Relaxed structures from a DFT study of interstitial In in InP (F-43m)

They can include metastable forms and reference structures, such as a clean host or a free molecule. Learned potentials proposed many of the starting structures, and made any amorphous part.

A periodic cell (In129P128, charge +1), relaxed in HSE06:
257
Lattice="-11.8044 11.8044 11.8044 11.8044 -11.8044 11.8044 11.8044 11.8044 -11.8044" pbc="T T T"
In 11.83 8.861 -8.827
In 8.861 11.831 -8.827
P 7.379 7.38 -7.371
P 13.293 7.373 -7.365
P 10.331 10.332 -7.373
P 7.373 13.294 -7.365
In 5.902 5.903 -5.898
In 11.809 5.903 -5.896
In 8.857 8.857 -5.897
In 5.902 11.81 -5.896
P 7.374 4.43 -4.425
P 13.282 4.427 -4.424
P 4.43 7.375 -4.425
P 10.327 7.375 -4.427
P 7.374 10.328 -4.427
P 13.273 10.32 -4.429
P 4.426 13.282 -4.424
P 10.319 13.274 -4.429
In 5.902 2.953 -2.951
In 11.799 2.959 -2.952
In 17.706 2.956 -2.951
In 2.952 5.903 -2.951
In 8.851 5.903 -2.951
In 14.757 5.903 -2.951
In 11.799 8.847 -2.951
In 5.902 8.852 -2.951
In 2.958 11.8 -2.952
In 8.846 11.8 -2.951
In 5.902 14.758 -2.951
In 2.956 17.707 -2.951
P 1.489 1.489 -1.481
P 7.374 1.478 -1.476
P 13.273 1.485 -1.474
P 19.184 1.483 -1.474
P 4.43 4.43 -1.478
P 10.327 4.431 -1.476
P 16.234 4.429 -1.479
P 1.477 7.375 -1.476
P 7.374 7.375 -1.478
P 13.282 7.379 -1.479
P 4.43 10.328 -1.476
P 10.315 10.316 -1.481
P 1.485 13.274 -1.474
P 7.378 13.282 -1.479
P 4.428 16.235 -1.479
P 1.482 19.184 -1.474
In 0.026 0.027 0.007
In 17.717 0.025 0.019
In 8.857 2.948 -0.006
In 2.958 2.959 -0.004
In 14.762 2.955 -0.007
In 5.902 5.903 -0.005
In 11.809 5.902 -0.007
In 8.846 8.847 -0.004
In 14.752 8.848 0.003
In 2.947 8.857 -0.006
In 5.902 11.81 -0.007
In 11.778 11.779 0.007
In 2.954 14.763 -0.007
In 8.847 14.752 0.003
In 0.025 17.718 0.019
P 1.481 -1.472 1.478
P 13.276 -1.471 1.479
P 19.184 -1.442 1.509
P -1.473 1.481 1.478
P 4.424 1.47 1.466
P 10.331 1.473 1.47
P 16.229 1.485 1.482
P 1.469 4.425 1.466
P 7.379 4.425 1.468
P 13.293 4.432 1.462
P 19.179 4.427 1.473
P 4.425 7.38 1.468
P 10.335 7.38 1.466
P 1.473 10.332 1.47
P 7.38 10.336 1.466
P 13.277 10.324 1.478
P -1.472 13.277 1.479
P 4.431 13.294 1.462
P 10.324 13.278 1.478
P 1.485 16.229 1.482
P -1.442 19.184 1.509
P 4.426 19.179 1.473
In 8.861 -0.026 2.925
In 5.913 2.933 2.926
In 11.83 2.944 2.925
In 2.932 5.913 2.926
In 8.872 5.892 2.926
In 14.762 5.902 2.946
In -0.026 8.861 2.925
In 5.891 8.873 2.926
In 2.943 11.831 2.925
In 5.902 14.763 2.946
In 17.717 -2.932 2.976
In 2.956 0 2.95
In 14.76 0.001 2.951
In -0.001 2.956 2.95
In 17.707 2.958 2.956
In 11.805 8.849 2.95
In 8.849 11.805 2.95
In 0 14.761 2.951
In -2.932 17.718 2.976
In 2.958 17.707 2.956
P 7.374 -4.426 4.428
P 13.273 -4.424 4.436
P 4.424 -1.484 4.42
P 10.331 -1.48 4.424
P 16.229 -1.468 4.436
P 7.379 1.443 4.393
P 1.471 1.472 4.422
P 13.285 1.473 4.424
P -1.485 4.425 4.42
P 4.401 4.402 4.386
P 10.362 4.425 4.393
P 16.231 4.43 4.428
P -4.427 7.375 4.428
P 1.442 7.38 4.393
P 7.403 7.404 4.386
P 13.289 7.38 4.42
P -1.481 10.332 4.424
P 10.333 10.333 4.422
P 4.425 10.363 4.393
P -4.425 13.274 4.436
P 1.473 13.286 4.424
P 7.38 13.29 4.42
P -1.469 16.229 4.436
P 4.43 16.231 4.428
In 8.943 2.862 5.812
In 5.902 5.903 5.755
In 2.861 8.943 5.812
In 5.902 -5.902 5.903
In 11.799 -5.902 5.909
In 2.958 -2.954 5.909
In 8.857 -2.956 5.898
In 14.762 -2.958 5.905
In -0.001 0 5.906
In 5.913 -0.024 5.883
In 11.83 -0.026 5.894
In 2.943 2.943 5.894
In 14.761 2.948 5.898
In -2.955 2.959 5.909
In -5.902 5.903 5.903
In -0.025 5.913 5.883
In 11.829 5.892 5.883
In 14.759 8.847 5.909
In -2.957 8.857 5.898
In 8.861 8.862 5.894
In -5.903 11.8 5.909
In -0.026 11.831 5.894
In 5.891 11.83 5.883
In -2.958 14.763 5.905
In 2.947 14.762 5.898
In 8.846 14.759 5.909
P 7.458 4.346 7.297
P 4.346 7.459 7.297
P 7.374 -7.375 7.38
P 13.282 -7.374 7.377
P 4.43 -4.428 7.381
P 10.327 -4.426 7.381
P 7.379 -1.482 7.376
P 13.293 -1.488 7.382
P 4.401 1.435 7.352
P 10.362 1.443 7.376
P -4.429 4.43 7.38
P 1.435 4.402 7.352
P 13.287 4.425 7.376
P -7.376 7.375 7.38
P -1.483 7.38 7.376
P 10.369 7.404 7.352
P -4.427 10.328 7.381
P 1.442 10.363 7.376
P 7.403 10.37 7.352
P -7.375 13.282 7.377
P -1.489 13.294 7.382
P 4.425 13.287 7.376
In 8.872 -0.024 8.842
In 11.829 2.933 8.842
In -0.025 8.873 8.842
In 2.932 11.83 8.842
In 11.809 -8.846 8.853
In 8.852 -5.902 8.853
In 5.902 -2.955 8.853
In 11.809 -2.957 8.853
In 2.932 -0.024 8.864
In 5.902 2.805 8.853
In -0.025 2.933 8.864
In -2.956 5.903 8.853
In 2.804 5.903 8.853
In 5.902 5.903 8.853
In 9 5.903 8.853
In -5.902 8.852 8.853
In 11.829 8.873 8.864
In 5.902 9 8.853
In -8.847 11.81 8.853
In -2.958 11.81 8.853
In 8.872 11.83 8.864
P 10.327 -7.377 10.325
P 7.374 -4.428 10.325
P 4.425 -1.482 10.33
P 10.335 -1.484 10.331
P 1.442 1.443 10.33
P -1.483 4.425 10.33
P -4.429 7.375 10.325
P -7.378 10.328 10.325
P -1.485 10.336 10.331
P 10.362 10.363 10.33
P 7.403 1.435 10.354
P 4.346 4.347 10.409
P 10.369 4.402 10.354
P 1.435 7.404 10.354
P 7.458 7.459 10.409
P 4.401 10.37 10.354
In 8.857 -8.847 11.808
In 5.902 -5.902 11.802
In 11.799 -5.901 11.797
In 8.846 -2.954 11.797
In 5.891 -0.024 11.823
In 11.805 0 11.799
In 8.861 2.943 11.812
In -5.902 5.903 11.802
In -0.025 5.892 11.823
In -2.955 8.847 11.797
In -8.848 8.857 11.808
In 2.943 8.862 11.812
In -5.902 11.8 11.797
In -0.001 11.805 11.799
In 2.861 2.862 11.894
In 8.943 8.944 11.894
In 5.902 5.903 11.951
P 4.43 -4.426 13.278
P 10.315 -4.431 13.266
P 7.38 -1.484 13.286
P 4.425 1.443 13.313
P -4.427 4.431 13.278
P 1.442 4.425 13.313
P 7.403 4.402 13.32
P -1.485 7.38 13.286
P 4.401 7.404 13.32
P -4.432 10.316 13.266
In 8.846 -5.901 14.75
In 5.902 -2.957 14.76
In 2.943 -0.026 14.781
In 8.848 0 14.756
In -0.026 2.944 14.781
In 5.891 2.933 14.78
In -2.958 5.902 14.76
In 2.932 5.892 14.78
In -5.902 8.847 14.75
In -0.001 8.849 14.756
P 4.431 -1.488 16.244
P 1.473 1.473 16.236
P -1.489 4.432 16.244
P 4.425 4.425 16.238
In 0 0.001 17.711
In 2.947 2.948 17.712
P 1.485 -1.468 19.18
P -1.469 1.486 19.18

A periodic cell (In129P128, charge +3), relaxed in DD-r2SCAN (10.3% exact exchange):
257
Lattice="-11.784 11.784 11.784 11.784 -11.784 11.784 11.784 11.784 -11.784" pbc="T T T"
In 11.83 8.855 -8.834
In 8.854 11.831 -8.834
P 7.368 7.369 -7.361
P 13.271 7.365 -7.365
P 10.321 10.322 -7.386
P 7.364 13.272 -7.365
In 11.83 5.897 -5.875
In 5.896 11.831 -5.875
In 8.94 8.941 -5.79
In 5.891 5.892 -5.668
P 7.402 4.381 -4.367
P 13.27 4.411 -4.407
P 10.321 7.344 -4.409
P 4.38 7.403 -4.367
P 16.203 7.362 -4.421
P 7.343 10.322 -4.409
P 13.254 10.307 -4.424
P 4.41 13.271 -4.407
P 10.306 13.255 -4.424
P 7.361 16.204 -4.421
In 17.674 2.956 -2.952
In 2.955 17.674 -2.952
In 5.887 2.929 -2.899
In 11.79 2.945 -2.94
In 2.928 5.887 -2.899
In 8.854 5.897 -2.899
In 14.739 5.894 -2.941
In 11.797 8.844 -2.933
In 5.896 8.855 -2.899
In 2.945 11.791 -2.94
In 8.843 11.798 -2.933
In 5.893 14.74 -2.941
P 1.477 1.478 -1.476
P 7.373 1.461 -1.459
P 13.261 1.471 -1.469
P 19.157 1.487 -1.485
P 4.418 4.419 -1.459
P 10.322 4.411 -1.459
P 16.206 4.42 -1.471
P 1.46 7.373 -1.459
P 7.364 7.365 -1.459
P 13.257 7.358 -1.473
P 4.41 10.323 -1.459
P 10.306 10.307 -1.476
P 1.47 13.262 -1.469
P 7.357 13.257 -1.473
P 4.419 16.207 -1.471
P 1.486 19.157 -1.485
In 0.006 0.007 -0.001
In 5.89 -0.005 0.01
In 11.77 0.014 -0.006
In 17.671 0.047 -0.017
In 2.942 2.942 0.013
In 8.838 2.946 0.009
In 14.726 2.959 -0.004
In -0.006 5.89 0.01
In 5.891 5.892 0.018
In 11.789 5.894 0.01
In 2.945 8.839 0.009
In 8.841 8.842 0.013
In 14.729 8.828 -0.001
In 0.013 11.771 -0.006
In 5.893 11.789 0.01
In 11.777 11.777 -0.001
In 2.958 14.726 -0.004
In 8.828 14.73 -0.001
In 0.046 17.671 -0.017
P 19.186 -1.421 1.435
P -1.422 19.187 1.435
P 1.486 -1.461 1.465
P 7.363 -1.475 1.476
P 13.246 -1.462 1.494
P -1.462 1.487 1.465
P 4.422 1.475 1.474
P 10.31 1.473 1.48
P 16.202 1.488 1.473
P 1.474 4.423 1.474
P 7.366 4.418 1.476
P 13.258 4.42 1.476
P -1.475 7.364 1.476
P 4.417 7.367 1.476
P 10.309 7.362 1.474
P 16.201 7.361 1.471
P 1.473 10.311 1.48
P 7.361 10.309 1.474
P 13.244 10.297 1.465
P -1.463 13.247 1.494
P 10.296 13.245 1.465
P 4.419 13.259 1.476
P 1.487 16.203 1.473
P 7.361 16.202 1.471
In 5.891 -2.947 2.946
In 11.736 -2.929 2.941
In 17.675 -2.722 2.946
In 2.955 0.005 2.947
In 8.827 0.005 2.944
In 14.712 0.047 2.941
In 5.891 2.947 2.946
In 0.005 2.956 2.947
In 11.778 2.956 2.944
In 17.675 2.964 2.946
In -2.948 5.892 2.946
In 2.946 5.892 2.946
In 8.836 5.892 2.946
In 14.73 5.892 2.946
In 0.005 8.828 2.944
In 5.891 8.837 2.946
In 11.778 8.828 2.947
In -2.93 11.737 2.941
In 2.955 11.779 2.944
In 8.827 11.779 2.947
In 0.046 14.713 2.941
In 5.891 14.731 2.946
In -2.723 17.676 2.946
In 2.963 17.676 2.946
P 7.361 -4.417 4.42
P 4.419 -1.475 4.415
P 10.296 -1.461 4.427
P 1.473 1.473 4.412
P 7.361 1.475 4.418
P 13.244 1.487 4.427
P -1.475 4.42 4.415
P 4.417 4.418 4.415
P 10.309 4.423 4.418
P 16.201 4.423 4.42
P -4.418 7.361 4.42
P 1.474 7.362 4.418
P 7.366 7.367 4.415
P 13.258 7.364 4.415
P -1.462 10.297 4.427
P 4.422 10.309 4.418
P 10.31 10.311 4.412
P 1.486 13.245 4.427
P 7.363 13.259 4.415
P 4.422 16.202 4.42
P 13.204 -4.381 4.457
P 16.164 -1.421 4.457
P -4.382 13.205 4.457
P -1.422 16.165 4.457
In 5.891 -5.892 5.891
In 11.736 -5.897 5.909
In 2.958 -2.942 5.895
In 8.828 -2.945 5.892
In 14.71 -2.926 5.911
In 0.013 0.014 5.898
In 5.893 -0.005 5.882
In 11.777 0.007 5.892
In 2.945 2.946 5.882
In 8.841 2.942 5.879
In -2.943 2.959 5.895
In 14.729 2.956 5.892
In -5.893 5.892 5.891
In -0.006 5.894 5.882
In 5.891 5.892 5.874
In 11.789 5.89 5.882
In -2.946 8.828 5.892
In 2.942 8.842 5.879
In 8.838 8.839 5.882
In 14.726 8.825 5.895
In -5.897 11.737 5.909
In 0.006 11.777 5.892
In 5.89 11.789 5.882
In 11.77 11.771 5.898
In -2.927 14.711 5.911
In 2.955 14.73 5.892
In 8.824 14.726 5.895
P 7.363 -7.361 7.363
P 13.246 -7.344 7.375
P 10.296 -4.411 7.377
P 7.358 -1.473 7.364
P 13.245 -1.462 7.376
P 4.41 1.461 7.351
P 10.306 1.478 7.367
P 1.46 4.411 7.351
P 7.364 4.419 7.35
P 13.257 4.426 7.364
P -7.362 7.364 7.363
P -1.474 7.358 7.364
P 4.418 7.365 7.35
P 10.322 7.373 7.351
P -4.412 10.297 7.377
P 1.477 10.307 7.367
P 7.372 10.323 7.351
P -7.345 13.247 7.375
P -1.463 13.246 7.376
P 4.425 13.257 7.365
In 8.827 -5.894 8.843
In 5.893 -2.956 8.832
In 11.777 -2.945 8.844
In 2.945 -0.007 8.831
In 8.843 -0.013 8.824
In -0.007 2.945 8.831
In 5.896 2.929 8.791
In 11.797 2.94 8.824
In -2.957 5.894 8.832
In 2.928 5.897 8.791
In 8.854 5.887 8.791
In -5.894 8.828 8.843
In -0.014 8.844 8.824
In 11.79 8.839 8.831
In 5.887 8.855 8.791
In -2.946 11.777 8.844
In 2.939 11.798 8.824
In 8.838 11.791 8.831
In 11.77 -8.844 8.851
In -8.845 11.771 8.851
P 10.31 -7.358 10.311
P 7.361 -4.42 10.313
P 4.41 -1.487 10.299
P 10.306 -1.471 10.315
P 1.461 1.462 10.3
P 7.343 1.463 10.3
P -1.488 4.411 10.299
P 4.38 4.381 10.259
P 10.321 4.44 10.3
P 1.462 7.344 10.3
P -4.421 7.361 10.313
P 7.402 7.403 10.259
P -7.359 10.311 10.311
P -1.471 10.307 10.315
P 4.439 10.322 10.3
P 10.321 10.322 10.3
In 5.891 5.892 11.56
In 8.94 2.844 11.681
In 2.843 8.941 11.681
In 8.838 -8.828 11.783
In 5.891 -5.892 11.785
In 8.841 -2.959 11.78
In 5.896 -0.047 11.767
In 2.926 2.926 11.764
In -5.893 5.892 11.785
In -0.048 5.897 11.767
In -8.829 8.839 11.783
In -2.96 8.842 11.78
In 8.857 8.858 11.764
P 4.38 1.421 13.219
P 1.42 4.381 13.219
P 7.366 -7.361 13.255
P 7.364 -1.487 13.257
P 7.368 4.415 13.253
P -7.362 7.367 13.255
P -1.488 7.365 13.257
P 4.414 7.369 13.253
In 5.891 -2.964 14.73
In 2.928 -0.047 14.734
In 5.891 2.722 14.73
In -0.048 2.929 14.734
In -2.965 5.892 14.73
In 2.721 5.892 14.73
In 5.891 5.892 14.73
P 4.418 -1.487 16.203
P 1.462 1.463 16.182
P -1.488 4.419 16.203
P 4.414 4.415 16.207
In 2.843 2.844 17.778
P 1.477 -1.471 19.144
P -1.471 1.478 19.144

A periodic cell (In129P128, charge +2, net moment 1 μB), relaxed in DD-r2SCAN (10.3% exact exchange):
257
Lattice="-11.784 11.784 11.784 11.784 -11.784 11.784 11.784 11.784 -11.784" pbc="T T T"
In 11.82 8.858 -8.831
In 8.857 11.821 -8.831
P 13.267 7.366 -7.365
P 10.329 10.33 -7.375
P 7.365 13.268 -7.365
P 7.4 7.401 -7.33
In 11.82 5.9 -5.873
In 5.899 11.821 -5.873
In 8.922 8.922 -5.808
In 5.891 5.892 -5.699
P 7.397 4.386 -4.37
P 13.269 4.413 -4.409
P 4.385 7.398 -4.37
P 10.329 7.356 -4.401
P 16.203 7.361 -4.421
P 7.355 10.33 -4.401
P 4.413 13.27 -4.409
P 7.361 16.203 -4.421
In 17.674 2.955 -2.952
In 2.954 17.675 -2.952
In 5.884 2.926 -2.909
In 11.787 2.947 -2.942
In 2.926 5.884 -2.909
In 8.857 5.9 -2.909
In 14.738 5.893 -2.941
In 11.801 8.844 -2.929
In 5.899 8.858 -2.909
In 2.946 11.788 -2.942
In 8.843 11.801 -2.929
In 5.892 14.739 -2.941
P 1.474 1.475 -1.473
P 7.37 1.463 -1.461
P 13.258 1.474 -1.472
P 19.154 1.486 -1.484
P 4.417 4.418 -1.463
P 10.32 4.413 -1.461
P 16.206 4.419 -1.471
P 1.462 7.371 -1.461
P 7.365 7.366 -1.463
P 13.262 7.36 -1.468
P 4.413 10.321 -1.461
P 10.309 10.31 -1.473
P 1.473 13.259 -1.472
P 7.359 13.263 -1.468
P 4.419 16.207 -1.471
P 1.485 19.155 -1.484
In 0.003 0.004 0.001
In 5.89 -0.005 0.008
In 11.766 0.017 -0.006
In 17.668 0.037 -0.02
In 2.942 2.943 0.009
In 8.835 2.949 0.007
In 14.726 2.955 -0.004
In -0.006 5.891 0.008
In 5.891 5.892 0.011
In 11.789 5.893 0.008
In 2.948 8.836 0.007
In 8.841 8.842 0.009
In 14.732 8.831 0.002
In 0.017 11.767 -0.006
In 5.892 11.79 0.008
In 11.779 11.78 0.001
In 2.954 14.727 -0.004
In 8.83 14.733 0.002
In 0.036 17.668 -0.02
P 19.181 -1.424 1.44
P -1.425 19.182 1.44
P 1.485 -1.463 1.467
P 7.364 -1.475 1.476
P 13.237 -1.454 1.482
P -1.464 1.486 1.467
P 4.422 1.475 1.473
P 10.305 1.479 1.478
P 16.201 1.484 1.472
P 1.474 4.423 1.473
P 7.364 4.42 1.475
P 13.258 4.419 1.476
P -1.476 7.365 1.476
P 4.419 7.365 1.475
P 10.308 7.361 1.473
P 16.203 7.363 1.473
P 1.478 10.306 1.478
P 7.361 10.309 1.473
P 13.246 10.299 1.467
P -1.455 13.238 1.482
P 10.298 13.247 1.467
P 4.419 13.259 1.476
P 1.483 16.202 1.472
P 7.362 16.204 1.473
In 5.891 -2.947 2.946
In 11.746 -2.926 2.938
In 17.675 -2.752 2.946
In 2.954 0.006 2.947
In 8.829 0.006 2.944
In 14.71 0.037 2.938
In 5.891 2.948 2.946
In 0.005 2.955 2.947
In 11.778 2.955 2.944
In 17.675 2.957 2.946
In 2.947 5.892 2.946
In 8.836 5.892 2.946
In 14.731 5.892 2.946
In 0.005 8.829 2.945
In 5.891 8.837 2.946
In 11.778 8.829 2.947
In -2.927 11.747 2.938
In 2.954 11.779 2.945
In 8.829 11.779 2.947
In 0.036 14.71 2.938
In 5.891 14.732 2.946
In -2.753 17.676 2.946
In 2.957 17.676 2.946
P 7.362 -4.419 4.418
P 4.419 -1.475 4.415
P 10.298 -1.463 4.424
P 1.478 1.479 4.413
P 7.361 1.475 4.418
P 13.246 1.486 4.424
P -1.476 4.419 4.415
P 4.419 4.42 4.416
P 10.308 4.423 4.418
P 16.203 4.422 4.418
P -4.42 7.363 4.418
P 1.474 7.361 4.418
P 7.364 7.365 4.416
P 13.258 7.365 4.415
P -1.464 10.299 4.424
P 4.422 10.309 4.418
P 10.305 10.306 4.413
P 1.485 13.247 4.424
P 7.364 13.259 4.415
P 4.421 16.204 4.418
P 13.207 -4.386 4.452
P 16.169 -1.424 4.452
P -4.387 13.208 4.452
P -1.425 16.17 4.452
In 5.891 -5.892 5.89
In 11.746 -5.9 5.911
In 2.955 -2.942 5.895
In 8.83 -2.948 5.889
In 14.715 -2.932 5.906
In 0.017 0.017 5.898
In 5.892 -0.005 5.883
In 11.779 0.004 5.89
In 2.948 2.949 5.885
In 8.841 2.943 5.882
In -2.943 2.955 5.895
In 14.732 2.953 5.889
In -0.006 5.893 5.883
In 5.891 5.892 5.88
In 11.789 5.891 5.883
In -2.949 8.831 5.889
In 2.942 8.842 5.882
In 8.835 8.836 5.885
In 14.726 8.829 5.895
In -5.9 11.747 5.911
In 0.003 11.78 5.89
In 5.89 11.79 5.883
In 11.766 11.767 5.898
In -2.933 14.716 5.906
In 2.952 14.733 5.889
In 8.828 14.727 5.895
P 7.364 -7.361 7.363
P 13.237 -7.355 7.383
P 10.298 -4.413 7.375
P 1.473 -1.474 7.363
P 7.359 -1.478 7.359
P 13.249 -1.465 7.372
P -1.475 1.474 7.363
P 4.413 1.463 7.352
P 10.309 1.475 7.364
P 1.462 4.413 7.352
P 7.365 4.418 7.354
P 13.262 4.425 7.359
P -7.362 7.365 7.363
P -1.479 7.36 7.359
P 4.417 7.366 7.354
P 10.32 7.371 7.352
P -4.414 10.299 7.375
P 1.474 10.31 7.364
P 7.37 10.321 7.352
P -7.356 13.238 7.383
P -1.466 13.249 7.372
P 4.424 13.263 7.359
In 8.829 -5.893 8.843
In 5.892 -2.955 8.832
In 11.779 -2.947 8.842
In 2.946 -0.004 8.833
In 8.843 -0.017 8.82
In -0.005 2.947 8.833
In 5.899 2.926 8.801
In 11.801 2.94 8.82
In -2.955 5.893 8.832
In 2.926 5.9 8.801
In 8.857 5.884 8.801
In -5.894 8.829 8.843
In -0.018 8.844 8.82
In 11.787 8.837 8.833
In 5.884 8.858 8.801
In -2.948 11.78 8.842
In 2.939 11.801 8.82
In 8.836 11.788 8.833
In 11.766 -8.844 8.855
In -8.845 11.767 8.855
P 10.305 -7.359 10.316
P 7.361 -4.419 10.313
P 4.413 -1.485 10.3
P 10.309 -1.473 10.312
P 1.465 1.465 10.303
P 7.355 1.454 10.292
P -1.486 4.413 10.3
P 4.385 4.386 10.262
P 10.329 4.429 10.292
P -4.42 7.361 10.313
P 1.453 7.356 10.292
P 7.397 7.398 10.262
P -7.36 10.306 10.316
P -1.474 10.31 10.312
P 4.428 10.33 10.292
P 10.318 10.319 10.303
In 5.891 5.892 11.59
In 8.922 2.862 11.699
In 2.861 8.922 11.699
In 8.835 -8.831 11.786
In 5.891 -5.892 11.785
In 8.841 -2.955 11.78
In 5.899 -0.037 11.764
In 2.931 2.932 11.769
In -5.893 5.892 11.785
In -0.038 5.9 11.764
In -8.832 8.836 11.786
In -2.956 8.842 11.78
In 8.851 8.852 11.77
P 4.385 1.424 13.224
P 1.423 4.386 13.224
P 7.4 4.383 13.221
P 4.383 7.401 13.221
P 7.364 -7.362 13.257
P 7.365 -1.483 13.256
P -7.363 7.365 13.257
P -1.484 7.366 13.256
In 8.836 -5.892 14.73
In 5.891 -2.957 14.73
In 2.926 -0.037 14.737
In 5.891 2.753 14.73
In -0.038 2.926 14.737
In -2.958 5.892 14.73
In 2.752 5.892 14.73
In 5.891 5.892 14.73
P 4.417 -1.483 16.203
P 1.453 1.454 16.193
P -1.484 4.418 16.203
P 4.383 4.383 16.238
In 5.891 -5.892 17.674
In 2.861 2.862 17.76
P 1.474 -1.473 19.147
P -1.474 1.475 19.147
